Relaxed structures from a DFT study of interstitial Cu at the Ga core of the 30° Shockley partial in GaSb (F-43m)

They can include metastable forms and reference structures, such as a clean host or a free molecule. Learned potentials proposed many of the starting structures, and made any amorphous part.

The defect in the perfect supercell (CuGa288Sb288, charge -1), relaxed in r2SCAN:
577
Lattice="22.5373 -21.2484 0 22.5373 21.2484 0 0 0 17.3492" pbc="T T T"
Ga 15.037 10.618 0.003
Ga 17.538 14.155 0.002
Ga 21.286 -17.709 2.165
Sb 21.285 -15.053 2.166
Sb 28.797 -15.055 2.166
Ga 16.278 -14.165 2.166
Ga 23.789 -14.168 2.166
Sb 16.277 -11.509 2.166
Sb 23.788 -11.513 2.167
Sb 31.299 -11.515 2.164
Ga 11.269 -10.623 2.165
Ga 18.782 -10.625 2.166
Ga 26.292 -10.628 2.166
Sb 11.27 -7.967 2.165
Sb 18.781 -7.969 2.166
Sb 26.282 -7.972 2.17
Sb 33.803 -7.983 2.178
Ga 13.774 -7.082 2.165
Ga 21.285 -7.085 2.165
Ga 28.784 -7.09 2.168
Ga 36.375 -7.13 2.168
Sb 6.261 -4.427 2.165
Sb 13.774 -4.426 2.165
Sb 21.287 -4.43 2.165
Sb 28.794 -4.433 2.169
Sb 36.321 -4.421 2.176
Ga 8.765 -3.541 2.165
Ga 16.279 -3.541 2.165
Ga 23.792 -3.545 2.166
Ga 31.296 -3.538 2.167
Ga 38.824 -3.54 2.172
Sb 1.252 -0.889 2.165
Sb 8.766 -0.886 2.165
Sb 16.279 -0.886 2.165
Sb 23.793 -0.888 2.165
Sb 31.305 -0.881 2.168
Sb 38.817 -0.883 2.163
Ga 3.755 -0.003 2.165
Ga 11.27 0.001 2.166
Ga 18.785 -0.002 2.165
Ga 26.299 -0.004 2.165
Ga 33.807 0.015 2.169
Ga 41.32 -0.001 2.164
Sb 3.756 2.653 2.166
Sb 11.271 2.656 2.165
Sb 18.784 2.653 2.164
Sb 26.297 2.653 2.165
Sb 33.804 2.668 2.17
Sb 41.32 2.656 2.165
Ga 6.26 3.539 2.165
Ga 13.776 3.543 2.165
Ga 21.288 3.54 2.165
Ga 28.801 3.541 2.165
Ga 36.312 3.544 2.166
Sb 13.777 6.197 2.164
Sb 21.288 6.195 2.164
Sb 28.8 6.197 2.165
Sb 36.311 6.2 2.166
Ga 8.764 7.08 2.164
Ga 16.285 7.076 2.171
Ga 23.791 7.082 2.165
Ga 31.303 7.085 2.165
Sb 16.284 9.726 2.169
Sb 23.791 9.737 2.164
Sb 31.303 9.741 2.165
Ga 11.27 10.613 2.172
Ga 18.784 10.621 2.167
Ga 26.294 10.623 2.165
Sb 18.795 13.277 2.169
Sb 26.296 13.279 2.164
Ga 21.293 14.16 2.171
Ga 28.798 14.166 2.164
Sb 21.286 16.817 2.164
Ga 23.788 17.703 2.165
Sb 22.538 -18.595 4.334
Ga 25.042 -17.709 4.334
Sb 17.529 -15.053 4.335
Sb 25.043 -15.053 4.335
Ga 20.032 -14.168 4.335
Ga 27.547 -14.167 4.334
Sb 12.521 -11.508 4.334
Sb 20.032 -11.512 4.335
Sb 27.547 -11.511 4.335
Ga 15.025 -10.624 4.334
Ga 22.536 -10.627 4.335
Ga 30.053 -10.626 4.334
Sb 15.025 -7.968 4.334
Sb 22.532 -7.971 4.337
Sb 30.045 -7.97 4.335
Ga 10.018 -7.082 4.333
Ga 17.528 -7.083 4.334
Ga 25.035 -7.086 4.338
Ga 32.554 -7.092 4.343
Sb 10.018 -4.426 4.334
Sb 17.53 -4.428 4.334
Sb 25.04 -4.43 4.336
Sb 32.559 -4.431 4.331
Sb 40.074 -4.434 4.339
Ga 5.008 -3.542 4.334
Ga 12.522 -3.541 4.334
Ga 20.035 -3.544 4.334
Ga 27.546 -3.546 4.337
Ga 35.066 -3.539 4.342
Sb 5.01 -0.886 4.334
Sb 12.523 -0.885 4.334
Sb 20.037 -0.889 4.333
Sb 27.549 -0.888 4.335
Sb 35.057 -0.882 4.335
Sb 42.571 -0.89 4.334
Ga 7.513 0 4.334
Ga 15.027 0 4.334
Ga 22.541 -0.003 4.333
Ga 30.054 0.001 4.336
Ga 37.563 -0.003 4.333
Sb 7.515 2.655 4.334
Sb 15.028 2.654 4.334
Sb 22.541 2.653 4.333
Sb 30.051 2.658 4.336
Sb 37.562 2.654 4.335
Ga 10.019 3.543 4.334
Ga 17.535 3.535 4.336
Ga 25.045 3.539 4.333
Ga 32.554 3.549 4.338
Ga 40.066 3.539 4.334
Sb 10.021 6.198 4.334
Sb 17.536 6.187 4.337
Sb 25.044 6.195 4.333
Sb 32.553 6.204 4.336
Ga 12.528 7.08 4.337
Ga 20.038 7.08 4.335
Ga 27.547 7.082 4.333
Ga 35.059 7.084 4.335
Sb 12.53 9.733 4.339
Sb 20.038 9.735 4.335
Sb 27.548 9.738 4.333
Ga 15.04 10.608 4.342
Ga 22.541 10.621 4.335
Ga 30.05 10.626 4.333
Sb 22.549 13.277 4.337
Sb 30.053 13.282 4.332
Ga 17.548 14.155 4.342
Ga 25.049 14.164 4.335
Sb 25.043 16.82 4.334
Ga 20.037 17.7 4.336
Ga 22.536 21.245 4.334
Sb 15.053 13.26 4.369
Ga 21.284 -17.711 6.503
Sb 21.285 -15.054 6.503
Sb 28.801 -15.051 6.503
Ga 16.276 -14.167 6.503
Ga 23.789 -14.168 6.503
Sb 16.276 -11.511 6.503
Sb 23.79 -11.512 6.503
Sb 31.307 -11.508 6.503
Ga 11.269 -10.622 6.503
Ga 18.78 -10.626 6.503
Ga 26.295 -10.626 6.504
Sb 11.27 -7.967 6.502
Sb 18.777 -7.97 6.503
Sb 26.292 -7.97 6.505
Sb 33.814 -7.969 6.508
Ga 13.773 -7.082 6.502
Ga 21.28 -7.085 6.503
Ga 28.798 -7.087 6.506
Ga 36.324 -7.093 6.515
Sb 6.263 -4.426 6.502
Sb 13.774 -4.427 6.503
Sb 21.285 -4.43 6.503
Sb 28.802 -4.43 6.503
Sb 36.313 -4.435 6.508
Ga 38.818 -3.551 6.507
Ga 8.766 -3.54 6.503
Ga 16.278 -3.542 6.502
Ga 23.79 -3.544 6.504
Ga 31.311 -3.549 6.501
Sb 1.253 -0.888 6.503
Sb 8.767 -0.885 6.503
Sb 16.28 -0.887 6.502
Sb 23.792 -0.888 6.503
Sb 31.305 -0.89 6.503
Sb 38.814 -0.892 6.503
Ga 3.756 -0.001 6.503
Ga 11.271 0.001 6.503
Ga 18.786 -0.006 6.503
Ga 26.297 -0.003 6.503
Ga 33.809 0 6.505
Ga 41.317 -0.006 6.503
Sb 18.787 2.647 6.503
Sb 3.758 2.655 6.503
Sb 11.272 2.656 6.503
Sb 26.296 2.654 6.503
Sb 33.805 2.658 6.504
Sb 41.318 2.651 6.503
Ga 6.262 3.542 6.503
Ga 13.777 3.54 6.504
Ga 21.29 3.538 6.502
Ga 28.799 3.542 6.504
Ga 36.31 3.54 6.503
Sb 13.778 6.194 6.506
Sb 21.291 6.192 6.502
Sb 28.799 6.198 6.503
Sb 36.31 6.197 6.503
Ga 8.769 7.085 6.503
Ga 16.286 7.073 6.507
Ga 23.793 7.08 6.503
Ga 31.301 7.089 6.503
Sb 16.286 9.725 6.51
Sb 23.795 9.735 6.502
Sb 31.302 9.743 6.503
Ga 11.278 10.623 6.507
Ga 18.787 10.619 6.505
Ga 26.297 10.623 6.502
Sb 18.797 13.276 6.509
Sb 26.302 13.279 6.502
Ga 21.297 14.161 6.506
Ga 28.803 14.167 6.502
Sb 21.29 16.818 6.506
Ga 23.791 17.704 6.504
Sb 22.538 -18.596 8.671
Ga 25.041 -17.709 8.671
Sb 17.529 -15.054 8.671
Sb 25.043 -15.053 8.671
Ga 20.032 -14.168 8.671
Ga 27.548 -14.166 8.672
Sb 12.521 -11.509 8.671
Sb 20.032 -11.512 8.671
Sb 27.549 -11.51 8.672
Ga 15.024 -10.624 8.671
Ga 22.536 -10.627 8.671
Ga 30.055 -10.624 8.674
Sb 15.023 -7.968 8.671
Sb 22.533 -7.971 8.67
Sb 30.055 -7.968 8.672
Ga 10.019 -7.081 8.672
Ga 17.526 -7.083 8.671
Ga 25.036 -7.086 8.67
Ga 32.567 -7.09 8.681
Sb 10.018 -4.426 8.672
Sb 17.529 -4.428 8.672
Sb 25.044 -4.429 8.671
Sb 32.559 -4.431 8.674
Sb 40.065 -4.434 8.679
Ga 35.068 -3.552 8.681
Ga 5.011 -3.541 8.671
Ga 12.522 -3.54 8.671
Ga 20.034 -3.544 8.672
Ga 27.551 -3.545 8.672
Sb 5.011 -0.886 8.671
Sb 12.523 -0.886 8.672
Sb 20.036 -0.89 8.672
Sb 27.548 -0.888 8.671
Sb 35.059 -0.891 8.672
Sb 42.57 -0.891 8.672
Ga 7.514 0.001 8.671
Ga 15.028 -0.002 8.672
Ga 22.54 -0.002 8.672
Ga 30.054 -0.004 8.671
Ga 37.563 -0.007 8.673
Sb 7.516 2.657 8.672
Sb 15.029 2.652 8.672
Sb 22.54 2.653 8.672
Sb 30.051 2.654 8.671
Sb 37.562 2.652 8.671
Ga 10.02 3.544 8.672
Ga 17.536 3.533 8.671
Ga 25.044 3.539 8.672
Ga 32.553 3.547 8.67
Ga 40.066 3.537 8.671
Sb 10.021 6.199 8.673
Sb 17.537 6.185 8.672
Sb 25.044 6.195 8.672
Sb 32.553 6.202 8.67
Ga 12.527 7.087 8.674
Ga 20.039 7.079 8.671
Ga 27.547 7.084 8.671
Ga 35.058 7.084 8.671
Sb 12.526 9.741 8.679
Sb 20.041 9.733 8.672
Sb 27.547 9.739 8.672
Ga 15.036 10.621 8.675
Ga 22.542 10.62 8.671
Ga 30.05 10.628 8.671
Sb 15.03 13.276 8.679
Sb 22.551 13.277 8.672
Sb 30.053 13.283 8.672
Ga 17.535 14.156 8.674
Ga 25.05 14.164 8.671
Sb 25.046 16.82 8.672
Ga 20.031 17.699 8.674
Ga 22.535 21.244 8.672
Ga 21.284 -17.711 10.84
Sb 21.285 -15.054 10.84
Sb 28.801 -15.051 10.84
Ga 16.277 -14.166 10.839
Ga 23.789 -14.168 10.839
Sb 16.277 -11.51 10.839
Sb 23.789 -11.512 10.839
Sb 31.309 -11.508 10.842
Ga 11.269 -10.623 10.84
Ga 18.78 -10.625 10.839
Ga 26.294 -10.627 10.839
Sb 11.27 -7.967 10.84
Sb 18.778 -7.97 10.839
Sb 26.288 -7.971 10.836
Sb 33.826 -7.962 10.845
Ga 13.773 -7.082 10.84
Ga 21.282 -7.085 10.838
Ga 28.792 -7.087 10.837
Sb 6.262 -4.426 10.841
Sb 13.774 -4.426 10.84
Sb 21.285 -4.43 10.839
Sb 28.802 -4.43 10.839
Sb 36.309 -4.448 10.844
Ga 8.765 -3.541 10.84
Ga 16.278 -3.541 10.841
Ga 23.79 -3.544 10.838
Ga 31.311 -3.548 10.847
Sb 1.253 -0.888 10.84
Sb 8.767 -0.885 10.84
Sb 16.279 -0.887 10.841
Sb 23.792 -0.888 10.84
Sb 31.305 -0.889 10.839
Sb 38.814 -0.894 10.842
Ga 3.756 -0.001 10.84
Ga 11.27 0.002 10.84
Ga 18.785 -0.003 10.841
Ga 26.298 -0.003 10.84
Ga 33.807 0.006 10.837
Ga 41.316 -0.006 10.842
Sb 3.758 2.655 10.84
Sb 11.272 2.656 10.841
Sb 18.785 2.65 10.842
Sb 26.296 2.654 10.84
Sb 33.805 2.662 10.836
Sb 41.318 2.651 10.84
Ga 6.262 3.542 10.84
Ga 13.777 3.542 10.84
Ga 21.288 3.54 10.841
Ga 28.8 3.542 10.838
Ga 36.311 3.541 10.839
Sb 13.779 6.195 10.841
Sb 21.288 6.195 10.842
Sb 28.799 6.198 10.839
Sb 36.31 6.198 10.839
Ga 8.769 7.086 10.842
Ga 16.285 7.079 10.836
Ga 23.792 7.081 10.841
Ga 31.301 7.088 10.838
Sb 16.283 9.728 10.84
Sb 23.792 9.737 10.842
Sb 31.302 9.743 10.839
Ga 18.783 10.623 10.836
Ga 26.294 10.624 10.841
Sb 18.793 13.277 10.84
Sb 26.299 13.279 10.841
Ga 21.29 14.159 10.835
Ga 28.8 14.167 10.841
Sb 21.289 16.816 10.84
Ga 23.79 17.704 10.839
Ga 36.357 -7.116 10.877
Ga 38.809 -3.554 10.853
Ga 11.278 10.632 10.853
Sb 22.537 -18.596 13.008
Ga 25.041 -17.71 13.008
Sb 17.529 -15.051 13.008
Sb 25.041 -15.054 13.008
Ga 20.033 -14.167 13.008
Ga 27.546 -14.168 13.008
Sb 12.522 -11.508 13.008
Sb 20.033 -11.511 13.008
Sb 27.546 -11.512 13.008
Ga 15.025 -10.623 13.008
Ga 22.537 -10.627 13.008
Ga 30.051 -10.626 13.009
Sb 15.025 -7.968 13.009
Sb 22.532 -7.971 13.006
Sb 30.042 -7.97 13.002
Ga 10.018 -7.082 13.009
Ga 17.529 -7.083 13.009
Ga 25.035 -7.086 13.004
Ga 32.548 -7.093 13.008
Sb 10.018 -4.426 13.009
Sb 17.53 -4.428 13.009
Sb 25.04 -4.43 13.007
Sb 32.56 -4.432 13.013
Sb 40.07 -4.448 13.012
Ga 5.007 -3.542 13.009
Ga 12.522 -3.54 13.009
Ga 20.035 -3.544 13.009
Ga 27.546 -3.546 13.006
Ga 35.065 -3.533 13.008
Sb 5.009 -0.886 13.009
Sb 12.523 -0.885 13.009
Sb 20.037 -0.889 13.01
Sb 27.55 -0.889 13.008
Sb 35.056 -0.878 13.002
Sb 42.57 -0.892 13.009
Ga 7.513 0 13.008
Ga 15.027 0.002 13.009
Ga 22.541 -0.002 13.009
Ga 30.054 0.001 13.006
Ga 37.563 -0.001 13.009
Sb 7.515 2.655 13.009
Sb 15.027 2.656 13.01
Sb 22.541 2.654 13.009
Sb 30.051 2.658 13.007
Sb 37.563 2.656 13.007
Ga 10.019 3.545 13.009
Ga 17.533 3.54 13.009
Ga 25.045 3.54 13.009
Ga 32.554 3.549 13.004
Ga 40.067 3.541 13.008
Sb 10.022 6.199 13.01
Sb 17.532 6.193 13.008
Sb 25.044 6.196 13.009
Sb 32.553 6.204 13.006
Ga 12.527 7.092 13.007
Ga 20.034 7.085 13.009
Ga 27.547 7.082 13.009
Ga 35.059 7.084 13.008
Sb 12.542 9.741 13.012
Sb 20.03 9.74 13.011
Sb 27.547 9.739 13.009
Ga 22.534 10.622 13.009
Ga 30.05 10.626 13.009
Ga 15.042 10.674 12.988
Sb 22.541 13.278 13.008
Sb 30.052 13.282 13.009
Ga 17.487 14.132 12.987
Ga 25.042 14.163 13.008
Sb 25.042 16.82 13.009
Ga 20.026 17.697 13.006
Ga 22.534 21.244 13.008
Sb 14.992 13.303 13.081
Sb 33.868 -7.991 15.11
Cu 36.344 -7.109 15.122
Sb 36.351 -4.479 15.111
Ga 21.287 -17.706 15.177
Sb 21.287 -15.05 15.177
Sb 28.794 -15.059 15.177
Ga 16.278 -14.165 15.177
Ga 23.79 -14.167 15.177
Sb 16.278 -11.509 15.177
Sb 23.789 -11.512 15.177
Sb 31.297 -11.521 15.177
Ga 11.269 -10.623 15.177
Ga 18.782 -10.625 15.177
Ga 26.293 -10.627 15.176
Sb 11.27 -7.967 15.177
Sb 18.781 -7.969 15.177
Sb 26.283 -7.971 15.172
Ga 13.774 -7.082 15.177
Ga 21.285 -7.085 15.177
Ga 28.785 -7.09 15.169
Sb 6.261 -4.427 15.177
Sb 13.774 -4.426 15.177
Sb 21.287 -4.43 15.177
Sb 28.794 -4.432 15.174
Ga 8.765 -3.54 15.177
Ga 16.279 -3.541 15.177
Ga 23.792 -3.545 15.177
Ga 31.297 -3.538 15.173
Ga 38.816 -3.535 15.173
Sb 1.25 -0.89 15.177
Sb 8.766 -0.885 15.177
Sb 16.279 -0.886 15.178
Sb 23.794 -0.888 15.177
Sb 31.305 -0.881 15.174
Sb 38.822 -0.879 15.177
Ga 3.753 -0.004 15.177
Ga 11.27 0.002 15.177
Ga 18.785 -0.001 15.178
Ga 26.299 -0.004 15.177
Ga 33.808 0.015 15.169
Ga 41.32 0.004 15.177
Sb 3.754 2.651 15.177
Sb 11.271 2.657 15.177
Sb 18.784 2.653 15.178
Sb 26.297 2.653 15.177
Sb 33.804 2.668 15.172
Sb 41.323 2.66 15.177
Ga 6.258 3.536 15.177
Ga 13.775 3.547 15.178
Ga 21.288 3.541 15.177
Ga 28.801 3.541 15.177
Ga 36.312 3.543 15.176
Sb 13.776 6.2 15.177
Sb 21.286 6.196 15.177
Sb 28.799 6.197 15.177
Sb 36.311 6.2 15.176
Ga 8.759 7.077 15.177
Ga 16.281 7.09 15.174
Ga 23.79 7.082 15.177
Ga 31.302 7.085 15.177
Sb 16.27 9.739 15.164
Sb 23.79 9.738 15.177
Sb 31.303 9.741 15.177
Ga 11.261 10.619 15.173
Ga 18.771 10.63 15.179
Ga 26.293 10.624 15.177
Sb 18.777 13.285 15.164
Sb 26.296 13.28 15.177
Ga 21.278 14.158 15.173
Ga 28.798 14.166 15.177
Sb 21.282 16.816 15.177
Ga 23.784 17.702 15.178
Ga 35.209 -6.306 17.091
Sb 22.536 -18.597 17.346
Ga 25.039 -17.713 17.346
Sb 25.038 -15.058 17.346
Sb 17.532 -15.046 17.346
Ga 20.036 -14.164 17.346
Ga 27.541 -14.175 17.346
Sb 12.522 -11.509 17.346
Sb 20.035 -11.509 17.346
Sb 27.538 -11.521 17.346
Ga 15.026 -10.624 17.346
Ga 22.539 -10.626 17.346
Ga 30.039 -10.638 17.343
Sb 15.026 -7.968 17.346
Sb 22.536 -7.97 17.346
Sb 30.007 -7.986 17.345
Ga 10.018 -7.082 17.346
Ga 17.529 -7.083 17.346
Ga 25.04 -7.085 17.346
Ga 32.525 -7.127 17.298
Sb 10.018 -4.426 17.346
Sb 17.53 -4.428 17.346
Sb 25.043 -4.429 17.346
Sb 32.542 -4.418 17.345
Sb 40.062 -4.433 17.345
Ga 5.007 -3.542 17.346
Ga 12.522 -3.54 17.346
Ga 20.035 -3.544 17.346
Ga 27.549 -3.546 17.345
Ga 35.09 -3.497 17.296
Sb 5.009 -0.887 17.346
Sb 12.523 -0.885 17.346
Sb 20.037 -0.888 17.346
Sb 27.551 -0.889 17.346
Sb 42.57 -0.891 17.345
Sb 35.06 -0.838 17.345
Ga 7.513 0 17.346
Ga 15.027 0.001 17.346
Ga 22.541 -0.002 17.346
Ga 30.055 -0.001 17.345
Ga 37.571 0.014 17.343
Sb 7.514 2.655 17.346
Sb 15.028 2.656 17.346
Sb 22.54 2.654 17.346
Sb 30.052 2.656 17.346
Sb 37.569 2.667 17.346
Ga 10.018 3.543 17.346
Ga 17.532 3.542 17.346
Ga 25.045 3.54 17.346
Ga 32.555 3.545 17.345
Ga 40.072 3.548 17.346
Sb 10.02 6.197 17.345
Sb 17.53 6.196 17.344
Sb 25.044 6.196 17.346
Sb 32.554 6.201 17.346
Ga 12.524 7.093 17.346
Ga 20.033 7.084 17.346
Ga 27.547 7.083 17.346
Ga 35.059 7.084 17.346
Sb 12.524 9.744 17.345
Sb 20.032 9.739 17.343
Sb 27.547 9.739 17.345
Ga 22.535 10.623 17.346
Ga 30.05 10.626 17.346
Sb 15.056 13.257 17.258
Sb 22.538 13.279 17.344
Sb 30.052 13.281 17.346
Ga 25.04 14.163 17.345
Sb 25.042 16.819 17.345
Ga 20.024 17.699 17.346
Ga 22.534 21.243 17.346
